Calculated properties

Within DD-r2SCAN, $\mathrm{N_{O}}$ in o-HfO$_{2}$ (space group No. 29) (on the O site with 4 Hf neighbours at a mean 2.18 Å, net spin 0 μB at charge +7 and 1 μB at charge +6) (remark: it has rearranged away from the named sites; one charge is never the lowest (negative U); an unsure charge correction; a lower structure may be missing) is found to have a (7+/6+) thermodynamic transition level above the valence band edge of 1.60 eV and a (7+/6+) thermodynamic transition level below the conduction band edge of 5.28 eV.
Within DD-PBE0 on r2SCAN+rVV10 geometries, Ba$_{5}$Zr$_{4}$O$_{13}$ (space group No. 68) (remark: its symmetry isn't settled) is found to have a calculated band gap E$_{g}$ of 5.09 eV.
An In atom (bonded to 6 O; to 5 O without the defect; 3.31 Å from the defect) at an O vacancy with one H 3.4 Å away (charge -1; as H on metal; the missing O was bonded to 2 In, 1 Ga and 1 Zn; the metals nearest to the vacant site are In at 1.9 Å, In at 1.9 Å, In at 2.5 Å, Zn at 2.5 Å and Ga at 3.3 Å) in amorphous mixed oxide of indium, gallium and zinc in the atomic proportions 3:1:1 was studied in LAK on r2SCAN geometries (remark: such values missed their lab check, which had only other elements; a learned potential made the glass; metals trap two of the electrons, and in HSE06 such forms are almost never as stable as charge +1), where its ¹¹⁵In quadrupole coupling C_Q (eQV_zz/h) equals -122 MHz.
interstitial H near the interface of SiO2 on the polar faces of Al0.25Ga0.75N (0.0 Å into the amorphous SiO2 from interface 2, the N face, (000-1), of Al0.25Ga0.75N against SiO2, bonded to 1 O at charge +1, bonded to 1 N at charge -1) was studied in HISS (remark: one site in one model; the H stays a proton, with its electrons on the stack's own atoms; its depth differs with its charge; the same calculation in HSE06 missed its lab check), where its defect effective U parameter centered on charge state 0 equals -0.02 eV.
Si on B's site next to interstitial H in cubic BAs (space group F-43m) (charge 0, C3v symmetry, local vibrational mode: the 4th highest of 4, mostly of atoms other than the defect's H, in a phonon gap) was studied in DFT-r2SCAN (remark: its lab check passed, but had no case like this), where its harmonic frequency ω equals 378 cm⁻¹ and its harmonic wavenumber for ²⁸Si → ³⁰Si substitution at a site 1.53 Å from the H atom of the defect equals 368 cm⁻¹.
Within DD-r2SCAN, C on Si's site in β-Si3N4 (space group P63/m) (net spin 1 μB at charge -3 and 0 μB at charge -4) (remark: one charge is never the lowest (negative U); it has rearranged away from the named sites; the same atoms are lower as another defect; an unsure charge correction) is found to have a (3-/4-) thermodynamic transition level above the valence band edge of 6.01 eV and a (3-/4-) thermodynamic transition level below the conduction band edge of 0.94 eV.
An O atom (bonded to 1 In, 1 Ga and 1 Zn at 1.93 to 2.13 Å) in amorphous mixed oxide of indium, gallium and zinc in the atomic proportions 2:1:3 (defect-free, quenched sample 3) was studied in LAK on r2SCAN geometries (remark: such values missed their lab check; a learned potential made the glass), where its ¹⁷O QCC (C_Q) equals -2.72 MHz.
A suspended 0.43 nm diameter [100]-oriented nanowire of TaN (space group No. 225) (6 atoms per repeat, as Ta3N3) was studied in PBEsol on rescaled r2SCAN geometries, where its Fermi-level DOS per atom equals 0.869 states/(eV atom).
Within G0W0@ωB97X-D3(BJ)//ωB97X-D3(BJ), gaseous Ir(C2H4) (name: (ethylene)iridium) (remark: not checked against measurements) is found to have a binding energy of occupied level 1, counted from the highest, with levels of like energy grouped of 7.2 eV, a binding energy of occupied level 2, counted from the highest, with levels of like energy grouped of 7.7 eV, a binding energy of occupied level 3, counted from the highest, with levels of like energy grouped of 7.9 eV, a binding energy of occupied level 4, counted from the highest, with levels of like energy grouped of 8.0 eV, a binding energy of occupied level 5, counted from the highest, with levels of like energy grouped of 8.3 eV and a binding energy of occupied level 6, counted from the highest, with levels of like energy grouped of 8.8 eV.
Within rev-vdW-DF2, the band of the Si-Cl stretch of Cl bonded to Si (one mode per cell) at the reacting site before the step Cl* + H* → HCl(g) (at the two atoms of one dimer (Si-Cl and Si-H)) on (2×1)-reconstructed Si(001) with all other surface sites left bare (2.4 nm² cell) is found to have an average interatomic distance in the bonds that stretch of 2.098 Å.
The $\mathrm{B_{N}}$-$\mathrm{B_{N}}$ complex in hexagonal BN (at the measured lattice, charge -1, spin 1/2, about Cs symmetry, nucleus: B with 3 N at 1.45 to 1.47 Å, 3.1 Å from the atom with the most spin, mean of 2 alike) was studied in DFT-HSE06, where its ¹¹B quadrupolar coupling constant C$_{Q}$ equals 3.63 MHz, its η equals 0.10, its ∫(ρ↑ − ρ↓) dV over the atom's Voronoi cell equals 0.013 electrons and its p-orbital spin population in the atom's PAW sphere equals 0.009 electrons.
I diffusing interstitially in RhSi (space group No. 62) (at rest I takes a site of Si and pushes that atom out, at the highest saddle for diffusion within the (100) plane, I next to 4 Rh and 6 Si, host Si/Rh displaced off the lattice sites) was studied in DFT-r2SCAN, where its d$_{min}$(I-Rh) equals 2.42 Å, its d$_{min}$(I-Si) equals 2.53 Å, its off-center displacement of I from the vacancy at the nearest ideal Si site equals 0.97 Å and its distance from I to the nearest Rh vacancy equals 1.7 Å.
Within rev-vdW-DF2, CH2 adsorbed on Ru(0001) precovered with 1.3 dmbd per nm² (1.59 nm² cell, dmbd: 2,3-dimethylbutadiene) (remark: this method missed its lab check on clean surfaces) is found to have an E$_{form}$ using CH$_{4}$ gas and H$_{2}$ gas as references of 0.45 eV.
a Ni_Al substitutional defect at the Σ3 (112)[1-10] symmetric tilt GB in Al$_{3}$Sc (L1_2) (one solute atom per 1.64 nm²) was studied in DFT-PBEsol (remark: not checked against measurements; the cut leaves faces that lie above the crystal's plain ones), where its Rice-Wang ΔW$_{sep}$ per solute, most favorable free-surface site on either side of the fracture (< 0 embrittling) equals -0.23 eV.
The reaction PH2* → PH* + H* (decomposition of an adsorbed fragment; the group's H moves to a surface Ge atom that is two bonds from its site, and its P atom bonds to a surface Ge atom that is two bonds from its site) at the two atoms of one dimer (Ge-PH2 and Ge-H) on otherwise clean Ge(001)-2×1 under +1.5% in-plane strain (2.64 nm² cell) was studied in r2SCAN+rVV10 (remark: a state with two lone dangling bonds may have a lower, spin-polarized form), where its d_H-Ge (new bond, final state) equals 1.54 Å and its d_P-Ge (new bond, final state) equals 2.43 Å.
Within HSE06 on r2SCAN+rVV10 geometries, polar orthorhombic (Pca21) Hf0.5Zr0.5O2 with C on 1.56% of the anion sites and compensating vacancies on 1.56% of the O sites (stress-free, one quasi-random Hf16Zr16CO62 cell, lowest unconstrained path found for polarization reversal in 32 formula units) is found to have a calculated band gap E$_{g}$ (at the transition state) of 4.04 eV.
Within harmonic transition-state theory on r2SCAN+rVV10//rev-vdW-DF2, H* transfer to an acac ligand of Rh(acac)2* giving Rh(acac)* + Hacac* on Rh(100) (Hacac: acetylacetone (enol), acac: acetylacetonate) (remark: the same calculation in rev-vdW-DF2 missed its lab check on barriers; the saddle is only one stage's, and another may be higher; DFT didn't follow the whole path) is found to have a 200 °C forward rate constant per site at unit coverages, log10(k/s⁻¹) of 0.2, a 300 °C forward rate constant per site at unit coverages, log10(k/s⁻¹) of 2.5, a 400 °C forward rate constant per site at unit coverages, log10(k/s⁻¹) of 4.2 and a log10 of the reverse rate constant in s⁻¹ at 300 °C, per site at unit coverages of 2.8.
a lone F ad-atom on Mg(0001) was studied in r2SCAN+rVV10 (remark: not checked against measurements), where its ΔE$_{ads}$ from the free atom (negative = exothermic) equals -5.974 eV.
Within RPBE on r2SCAN geometries, $\mathrm{Cr_{Zr}}$ in ZrB$_{2}$ (space group No. 191) (rich limits set by the pure elements or spontaneous vacancies, ignoring other compounds) (remark: not checked against measurements; may not be converged with the cell's size) is found to have a defect formation energy of dissolved Cr, Zr-rich chemical potentials, bulk Cr reference of 3.23 eV and a defect formation energy of dissolved Cr, B-rich chemical potentials, bulk Cr reference of 0.24 eV.
antimony at the Σ13 (510)[001] symmetric tilt boundary of body-centered cubic Mo (substituting for Mo 3.0 Å from the boundary plane, one solute atom per 0.76 nm²) was studied in DFT-r2SCAN (remark: this method missed its lab check), where its ΔE$_{seg}$ (bulk Mo substitutional reference, negative = exothermic segregation) equals 0.08 eV.
O at a vacancy trap on the Mo sublattice of MoSi$_{2}$ (space group No. 139) (O next to 3 Si) was studied in r2SCAN+rVV10 on rescaled r2SCAN geometries (remark: not checked against measurements), where its interstitial O–vacancy binding energy without zero-point correction (positive = attractive) equals 3.44 eV and its zero-point-corrected vacancy binding energy E$_{bind}$ of interstitial O (ZPE from r2SCAN, positive when binding is favorable) equals 3.46 eV.
Within r2SCAN with semicore states, an O atom (bonded to 1 Ga and 3 Zn at 1.84 to 2.11 Å) in a-Ga-Zn-O (cation ratio Ga:Zn = 1:5) (defect-free, quenched sample 3) (remark: such values missed their lab check; a learned potential made the glass) is found to have a ¹⁷O QCC (C_Q) of 2.40 MHz.
Within DFT-HSE06, Ta on Hf's site next to a vacancy of O in HfZrO4 (space group Pc) (polar orthorhombic phase, Hf and Zr in alternate (001) planes, charge -2, spin 1/2, on the O site with 1 Hf and 2 Zr at a mean 2.11 Å, about C1 symmetry, nucleus: O with 2 Zr at 2.08 to 2.20 Å, 1 Hf at 2.15 Å and 1 Ta at 2.38 Å, 2.38 Å from the atom with the most spin) is found to have a p-orbital spin population in the atom's PAW sphere of 0.008 electrons.
Within rev-vdW-DF2, the band of the Si-O stretch of OH bonded to Si (the lower in wavenumber of 2 such; one mode per cell) at the reacting site after the step O-H* + SiMe2(NMe2)2 → O-SiMe(NMe2)2* + CH4 on SiO$_{2}$ (amorphous, surface OH: 4.1 nm⁻²) (1.5 nm² cell) (remark: such values missed their lab check in r2SCAN+rVV10; one small patch, and a learned potential made the glass; the product may have lower forms) is found to have a harmonic frequency ω of 902 cm⁻¹.